DFT results

Formula	Space group	Case	Method	Result
BaCa₂MgCd₅AsP₅	Cm, No. 8	-	r²SCAN	ΔHf -0.8 eV atom⁻¹
Hf₂V₂WO₁₂	Pbcn, No. 60	-	HSE06	calculated minimum vertical gap between the valence and conduction bands 4.73 eV
Zr₂O₃S	Pca2₁, No. 29	-	r²SCAN	ΔHf -3.2 eV atom⁻¹
InGeSe	R-3m, No. 166	carriers: both	HSE06	me* (HSE06, lightest direction) 0.08 mₑ; HSE06 conduction-band effective mass in the heavy-mass direction 0.08 mₑ; assured electron density-of-states effective mass (HSE06) 0.08 mₑ; HSE06 Fermi surface complexity factor for electrons 0.9; assured HSE06 conduction-band complexity factor 0.9; minimum same-k energy spacing from the lowest conduction band to the next near the conduction band minimum in HSE06 0.87 eV
Cs₄Ge₃Si	P-43n, No. 218	-	r²SCAN	cell volume per atom 40 Å^3/atom
TaCoNiB₂(110) surface	I-4m2, No. 119	no spin	r²SCAN	work function 4.3 eV
InPaO₃	Pm-3m, No. 221	-	HSE06	calculated minimum vertical gap between the valence and conduction bands 3.21 eV; calculated energy gap including spin-orbit interaction 3.17 eV; mass density 7.88 g cm⁻³; ΔE vs. competing phases 167 meV atom⁻¹
pyrochlore Lu2Ti2O7	Fd-3m	-	r²SCAN	bulk elastic modulus 211 GPa
GaAlF₆	R-3, No. 148	temperature: 300	HSE06	largest principal value of the lattice thermal conductivity tensor at 300 K (HSE06, phonon BTE) 10.09 W/mK; average isotopically pure lattice thermal conductivity at 300 K (BTE, HSE06) 8.59 W/mK; relative contribution of four-phonon processes to the scattering of heat-carrying modes at 300 K, from the Boltzmann transport equation with HSE06 9.6 %; cutoff MFP giving half of the total lattice thermal conductivity at 300 K by the BTE with the HSE06 hybrid functional 9.3 nm; lattice thermal conductivity along the a axis at 300 K from the Boltzmann transport equation with HSE06 7.82 W/mK; lattice thermal conductivity along the b axis at 300 K from the Boltzmann transport equation with HSE06 7.82 W/mK
MnSc₂GeO₆	R3, No. 146	-	r2SCAN+U	ΔHf -2.9 eV atom⁻¹
KNbTe2	P63/mmc	-	r2SCAN+rVV10	cell volume per atom 28 Å^3/atom
CsFe₃Te₃	P-3, No. 147	-	r²SCAN	shear modulus μ 9 GPa; Young's modulus of elasticity 24 GPa